At the r2SCAN+rVV10 level, 2,2,6,6-tetramethyl-3,5-heptanedione (enol) adsorbed on 4H-SiC(0001), with one OH on each top Si atom (adsorbed as the whole molecule, 0.56 per square nanometre) (remark: an idealized termination) shows an adsorbate net charge from Bader analysis of 0.02 e and an adsorption-induced change in vacuum level, ΔE_vac of -0.43 eV.
According to r²SCAN, an O atom (bonded to 1 In and 2 Ga; 1.66 Å from the defect) at interstitial H (charge -1; as a hydroxyl; nearest metals Zn at 2.4 Å, Ga at 2.4 Å, Ga at 2.5 Å, Ga at 2.6 Å and In at 2.7 Å) in underdense amorphous InGaZnO4 of density 5.53 g/cm³ (remark: such values missed their lab check; a learned potential made the glass; metals trap two of the electrons, and in HSE06 such forms are almost never as stable as charge +1; includes a lasting rearrangement of the glass) has a ¹⁷O NMR quadrupolar coupling parameter C_Q of 5.02 MHz and a ηQ of 0.47.
At the r2SCAN+rVV10//rev-vdW-DF2 level, SiH2I2(ads) on TaSi2(10-12) with Si termination (remark: the same calculation in rev-vdW-DF2 missed its lab check on binding energies; some starts fell apart, so it may be short-lived) shows an adsorption Gibbs free energy ΔG_ads(T, p) at T = 200 °C and p = 10 Pa, harmonic approximation of 0.14 eV, an adsorption Gibbs free energy ΔG_ads(T, p) at T = 300 °C and p = 10 Pa, harmonic approximation of 0.39 eV and an adsorption Gibbs free energy ΔG_ads(T, p) at T = 400 °C and p = 10 Pa, harmonic approximation of 0.65 eV.
According to r2SCAN+rVV10, the reaction O-SiH2I* + NH2 → O-SiHI* + NH3 (hydrogen abstraction by a radical; following O-H* + SiH2I2 → O-SiH2I* + HI; the grafted Si is bonded to one O of the surface) on α-cristobalite SiO2(101) with 4.9 single silanols per nm² (1.63 nm² cell) (remark: charges from the smooth valence density) has an AIM charge of the reacting Si atom in the transition structure of 2.59 e, an AIM charge of the reacting H atom in the transition structure of -0.45 e and an AIM charge of the reacting N atom in the transition structure of -0.97 e.
At the a mean-field microkinetic model on r2SCAN+rVV10//rev-vdW-DF2 (worse than guessing on published processes) level, thermal-mode ALD Ru on Ru(0001) (precursor: RuF5, co-reactant: H2) (doses: 10 Pa for 2 s then 100 Pa for 10 s, with 5 s purges) (remark: this model missed its lab check; self-limited growth) shows a net growth per cycle (GPC) of Ru at 100 °C of 1.6 atoms/nm² and a net growth per cycle (GPC) of Ru at 400 °C of 0.77 atoms/nm².
According to LDA, gallium-doped wurtzite Al0.67Sc0.33N (8.33% of cation sites) ((0001) film, εxx = εyy = +2%, single SQS cell (Al28Sc16Ga4N48), lowest unconstrained switching pathway found, 48 f.u. switched) (remark: not checked against measurements) has a ΔEsw (switching barrier) of 53.0 meV per formula unit.
According to scalar-relativistic r2SCAN, the rhodium–cadmium neutral-atom pair in isolation (spin-polarized (unrestricted), lowest state found) has a S² expectation value at an internuclear distance of 2.4 Å of 1.08.
At the rev-vdW-DF2 level, two-layer SnS2 with antiparallel alignment and atomic planes ordered AbC AcB from bottom to top (biaxial strain ε = -4%, site order: bottom to top, uppercase = anion) (remark: not checked against measurements) shows an Ev vs. top-surface vacuum level of -6.535 eV and a conduction band minimum relative to the top vacuum level of -5.339 eV.
At the transition-state theory on r2SCAN+rVV10 level, the reaction Zr-O + H2O → Zr-OH + H-O of one molecule with one Zr-O bond in glassy ZrO2 (attack at the Zr of one ZrO7 unit, 2.02 Å bond taken as typical, leaving O shared by 3 Zr at 107° and 145° to this bond) (remark: not checked against measurements; a learned potential made the glass; other bonds change too; the search is unsure in glasses with a metal; rough, as the saddle's unstable mode wasn't resolved; the attacked bond doesn't fully break; no tunnelling or back reaction) shows a log₁₀ k_eff (effective rate per bond in s⁻¹, equilibrium with 1 bar gas, 400 °C) of -5.8 and a log₁₀ k_eff (effective rate per bond in s⁻¹, equilibrium with 1 bar gas, 900 °C) of -1.3.
At the detailed balance with unit sticking on optB88-vdW//rev-vdW-DF2 level, SiH2F2 adsorbed on RhSi(011) (MnP type, b < a < c setting) with Si termination (remark: the same calculation in rev-vdW-DF2 missed its lab check on binding energies; some starts fell apart, so it may be short-lived) shows a log10 k_des(200 °C) in s⁻¹ of 11.1, a log10 k_des(300 °C) in s⁻¹ of 11.9 and a log10 k_des(400 °C) in s⁻¹ of 12.5.
At the HSE level, an O vacancy with added H near the interface of amorphous Al2O3 on bixbyite In2O3(001) (0.0 Å into the bixbyite In2O3 from interface 1) (remark: one site in one model) shows an integrated spin density in charge state +1 of 0.00 μ_B, a H–Al bond length, the shortest bond of the H atom, in charge state +1 of 1.75 Å and an IAO partial charge on H (charge state +1) of -0.24 e.
According to r2SCAN+rVV10, HfO2:Ti (Pca2₁, Ti on 6.25% of cation sites) (film orientation (111), biaxial strain -1%, one Hf30Ti2O64 SQS, switching path: uniform, via tetragonal) (remark: this method missed its lab check; the tetragonal structure is distorted; real films switch at far lower fields) has an intrinsic coercive field from the maximum slope of the switching path, forward of 16.1 MV/cm and an Ec,int from the path's maximum slope, backward direction of 15.4 MV/cm.
According to r2SCAN on HSE06 geometries, a vacancy of O next to a vacancy of O in HfO2 [Pca21] (charge +1, spin 1/2, on the O site with 3 Hf at a mean 2.10 Å and the O site with 4 Hf at a mean 2.18 Å, about C1 symmetry, nucleus: Hf with 5 O at 2.01 to 2.20 Å, 3.92 Å from the atom with the most spin) (remark: hardly checked against measurements for such a metal; the electron may be partly the host's own; the orbital term is left out, and may be large; the isotropic part lacks core polarization) has a Hf-177 isotropic HFCC of -33.9 MHz and a ¹⁷⁷Hf anisotropic hyperfine parameter b (A∥ = a + 2b) of 6.37 MHz.
At the r2SCAN+rVV10//rev-vdW-DF2 level, CH3CH(CH2)NC(CH3)NCH(CH3)CH3* dissociation into CH3CH(CH3)NC(CH3)N* and CH3CHCH2* on the Al/Ni-terminated NiAl(110) surface (remark: the same calculation in rev-vdW-DF2 missed its lab check) shows an energy barrier for the surface reaction from the adsorbed initial state of 0.79 eV.
At the r2SCAN+rVV10 level, layered hexagonal AlN alloyed with Mg and Hf (4.17% and 4.17% of the cation sublattice, respectively), flat layers imposed (relaxed lattice parameters and positions (zero stress), one Al44Mg2Hf2N48 SQS, no configurational averaging) shows an effective number of nearest neighbors of N of 4.6 and a mean interatomic distance from N to its bonded neighbors of 1.958 Å.
At the PBE0-D3(BJ) level, the gas-phase reaction Li(NMe2) → LiH + MeN=CH2 shows an imaginary frequency of the transition state (absolute value) of 209 cm-1, a length of the C-H bond being cleaved at the first-order saddle point of 2.523 Å, a length of the Li-N bond being cleaved at the first-order saddle point of 1.974 Å and an internuclear distance of the partially formed Li-H bond in the activated complex of 1.642 Å.
At the r2SCAN-D4/SMD//B3LYP-D4 level, the reaction in which aqueous acid, as H3O⁺, hydrolyzes the Ta–N bond of a TaO(OH)2-NHTaO(OH)2 cluster mimicking an oxidized tantalum nitride surface (hydrolysis reaction, 3 additional explicit waters, etchant concentration 1 mol/L) (remark: this method missed its lab check; the change with temperature is unreliable; the metal has fewer neighbors than in many solids, so may react far more easily than its film; the metal may hold too few waters; ωB97M-V's barriers on metals are below measured ones; forms with a further bridge, which can be much lower, were left out) shows a log10 of the Eyring rate constant per bond (s⁻¹) at 80 °C and 1 M etchant of 6.9 and a log10 of the Eyring rate constant per bond (s⁻¹) at 160 °C and 1 M etchant of 8.1.
At the RPBE//rev-vdW-DF2 level, the decomposition of surface-bound SiHCl2 to surface-bound SiHCl and chlorine adatom on W(110) (remark: the saddle is mainly another motion than the bond's breaking) shows an energy barrier for the surface reaction from the adsorbed initial state of 0.03 eV.
According to ωB97X-D3(BJ), gaseous CFCl2⁺ (singlet, cation of: dichlorofluoromethyl radical) has a C–F separation of 1.265 Å, a center-to-ligand C-Cl separation of 1.627 Å, an angle Cl-C-Cl of 124 ° and an angle subtended at C by Cl and F of 118 °.
At the PBEsol ΔSCF on r2SCAN+rVV10 geometries level, a surface Ru atom (bonded to 6 Al and 4 Ru, and to C and O of the adsorbate; 0.1 Å above the adsorbate-free surface's top heavy atom; one of 2 alike) beside intact adsorbed Co(CO)3(NO) on bare RuAl(110) surface (surface coverage 1.00 nm⁻²) (remark: its lab check passed, but had no case like this; at best metastable, as a reacted form is lower) shows a Ru 3d5/2 chemical shift referenced to the substrate's own Ru 3d5/2 line of 0.18 eV.
According to r2SCAN on r2SCAN+rVV10 geometries, a surface Mo atom (bonded to 10 Mo, and to N and Ti of the adsorbate; 0.2 Å above the adsorbate-free surface's top heavy atom) beside intact adsorbed Ti(NMe2)4 on Mo(110) (clean surface) (surface coverage 0.89 nm⁻²) has an atoms-in-molecules (AIM) charge on Mo in the ground state of 0.11 e and a final-state partial charge on Mo from Bader analysis, including the charge of the core hole of -0.34 e.
At the harmonic transition-state theory on optB88-vdW//rev-vdW-DF2 level, the reaction Al(acac)(CH3)2* → Al(CH3)2* + acac* on Al-terminated θ-CuAl2(001) (acac: acetylacetonate) (remark: the same calculation in rev-vdW-DF2 missed its lab check on barriers) shows a log10(kf/s⁻¹) at 200 °C of 2.8, a log10(kf/s⁻¹) at 300 °C of 4.5, a log10(kf/s⁻¹) at 400 °C of 5.8 and a log₁₀ of the surface reaction probability per collision from the gas phase at 300 °C of 0.0.
At the HSE level, O_i in the W(110)-electrode/amorphous HfO2/W(110)-electrode stack with 6.2 nm⁻² of excess O (at interface 2, 1.4 Å away from the last atomic plane of the electrode, 8.8×10¹³ cm⁻²) (remark: one site in one model; not checked against measurements) shows a defect formation energy at the electrode Fermi level, referenced to O2 molecules of -3.99 eV.
According to r²SCAN, charge-compensated La/Si co-doped polar orthorhombic HfO2 (Pca2_1) with La on 6.25% and Si on 3.12% of cation sites and vacancies on 1.56% of O sites (relaxed lattice parameters and positions (zero stress), one Hf29La2SiO63 SQS, no configurational averaging) (remark: not checked against measurements; a more distorted form of the stress-free polar phase is lower) has a B_VRH of 199 GPa and a Hill average of the shear modulus, μH of 96 GPa.
At the CCSD(T)//ωB97X-D3(BJ) level, the abstraction reaction Si2H6 + Br → SiH3SiH2 + HBr in the gas phase shows a ΔrH(298 K) of 6.4 kJ/mol.
According to PBEsol on r2SCAN geometries, Zn interstitial in a-Si3N4 (defect charge 0, ensemble average over cells) (remark: not checked against measurements; a learned potential made the glass; the guest binds to a flaw of the glass in some cells; a lower path may be missing) has a diffusion barrier for 10 Å of travel starting at the global-minimum site of 3.41 eV.
At the PBE0-D3(BJ) on r2SCAN+rVV10 geometries level, the reaction Mg-O + H2O → Mg-OH + H-O of one molecule with one Mg-O bond in glassy CaMgSi2O6 (at one 1.91 Å bond picked as typical, with the attacked Mg bonded to 4 O, and the leaving O to 1 Si, 1 Mg and 1 Ca at angles of 98° and 142° to the bond) (remark: barely checked against measurements; a learned potential made the glass; other bonds change too; probably about 0.2 eV too low, to judge by coupled cluster on molecules; the search is unsure in glasses with a metal; the attacked bond doesn't fully break) shows a reaction barrier measured from the free molecule and the empty glass of 1.13 eV.
According to r²SCAN, the C-P pair (C_N–P_Si) in β-silicon nitride (charge 0, C1 symmetry, atom: the defect's C, with 1 P and 2 Si as neighbours) has a highest local vibrational mode (LVM) frequency with only this atom allowed to move of 1061 cm-1, a single-atom vibrational frequency along the axis of intermediate stiffness with all other atoms frozen of 952 cm-1 and an Einstein-oscillator wavenumber ν̃_E for one atom vibrating along its axis of smallest force constant in an otherwise rigid lattice of 423 cm-1.
At the scalar-relativistic ωB97M-V level, the iron–tin neutral-atom pair in isolation (lowest-energy state found, with respect to the isolated atoms) (remark: not checked against measurements) shows a pair potential V(r) at r = 2.2 Å of -0.802 eV.
According to GGA-PBEsol, the (30-34) symmetric tilt boundary about the [1-210] axis in hexagonal close-packed Zr (remark: not checked against measurements; may depend on the cell's size) has an interfacial work of separation of 3.09 J/m2.
According to r²SCAN, Al-substituting Cl at the [001] symmetric tilt Σ5 (310) grain boundary in CsCl-type RhAl (lowest-energy site, one solute atom per 0.84 nm²) has a solute-to-nearest-Al distance for the Cl solute of 2.25 Å, a solute-to-nearest-Rh distance for the Cl solute of 2.34 Å and a Voronoi atomic volume of segregated Cl of 16.4 Å³.
At the GGA-PBEsol level, indium and niobium co-doped HfO2, antipolar orthorhombic phase (Pbca), at 6.25% and 6.25% of cation sites, respectively (relaxed lattice parameters and positions (zero stress), one Hf28In2Nb2O64 SQS, no configurational averaging) (remark: not checked against measurements) shows a calculated band gap (counting any defect levels) of 3.20 eV.